DFT results

Task: estimate the PBEsol result for VRh in Cmmm, No. 65 ((100) in-plane biaxial strain of +3%) (remark: without LO-TO splitting).
Answer: highest zone-center phonon 318 cm⁻¹

Task: estimate the r2SCAN result for InGa2NAs2 in Imm2.
Answer: lowest optical phonon at the zone centre (negative if imaginary) 62.85 cm⁻¹

Q: What does r2SCANh give for Ba2SeTe in R-3m, No. 166 (fixed Pb2SeTe cell)?
A: The calculated band gap is 1.86 eV.

Task: estimate the SevenNet-l3i5 (machine-learned potential) result for ZnNbF6 in P312, No. 149 (external pressure of 20 GPa) (remark: without LO-TO splitting).
Answer: highest zone-center phonon 660 cm⁻¹

Q: What does PBEsol give for PtNi in R-3m, No. 166 (remark: without LO-TO splitting)?
A: The highest zone-center phonon is 261 cm⁻¹.

Task: estimate the LC-ωPBE result for CsCdSb in P63/mmc.
Answer: calculated band gap 4.86 eV

Task: estimate the PBEsol+DMFT result for KRbRuO2Cl4 in I-4m2, No. 119.
Answer: largest lasting moment of a d shell in the paramagnet 0.189 μB and largest instantaneous moment of a d shell 1.544 μB

Task: estimate the SOGGA result for PtSn in P63/mmc, No. 194 (fixed TiSn cell) (remark: doubtful: it relaxed to a cell whose proportions differ from the given one's by over 8%; without LO-TO splitting).
Answer: highest zone-center phonon 151 cm⁻¹